Calculated properties

intermetallic AgAu$_5$Ga$_2$Bi$_2$ (P3m1, No. 156) by PBEsol -> atomic volume 22.1 Å^3/atom
Hg2Ge2PAs3 (C2, no. 5), ε_biax = +1% in the (001) plane by SG4 -> atomic volume 24.5 Å^3/atom
intermetallic Nb$_2$Ni (Fmmm, No. 69) by HSE06 -> atomic volume 15.2 Å^3/atom
Mg4 Se1 Sn1 Te4 (Cm, No. 8) by PBEsol -> atomic volume 33.3 Å^3/atom
Hf$_2$Pt$_3$Si$_4$ (hafnium platinum silicide) (P$\bar{3}$m1, No. 164) by PET-OMat-S (machine-learned potential) -> atomic volume 18.4 Å^3/atom
V$_2$PdAuS$_4$ (vanadium palladium gold sulfide) (P312, No. 149) by r2SCAN -> atomic volume 16.3 Å^3/atom
TlNa$_2$AgO$_2$ (thallium sodium silver oxide) (I4/mmm, No. 139) by r2SCAN -> atomic volume 16.8 Å^3/atom
O4 Si1 Ti1 (P2$_1$, No. 4) by PBEsol -> atomic volume 17.5 Å^3/atom
Pb$_3$SnS$_4$ (lead tin sulfide) (Pmn2$_1$, No. 31) by HSE06 -> atomic volume 27.3 Å^3/atom
TaNiTe$_5$ (tantalum nickel telluride) (Cmcm, No. 63) by rVV10 -> atomic volume 27.8 Å^3/atom
Rh3Ni3Ru2Al8 (P4/mmm), -0.5% biaxial strain in the (001) plane by HSE06 -> atomic volume 12.5 Å^3/atom
La2 Sb1 Te1 (Cmme, No. 67) by r2SCAN+SOC -> atomic volume 34.8 Å^3/atom
GeH3Cl (Cmc21) by r2SCAN+D3(BJ) -> atomic volume 15.9 Å^3/atom
MgAgZn$_2$Te$_4$ (magnesium silver zinc telluride) (Ama2, No. 40) by PBEsol -> atomic volume 29.7 Å^3/atom
Zn7HgSe7Te (P3m1) by HSE06 -> atomic volume 24.6 Å^3/atom
B2 Ge2 H12 N2 (P2$_1$/c, No. 14), at 4 GPa by rVV10 -> atomic volume 8.0 Å^3/atom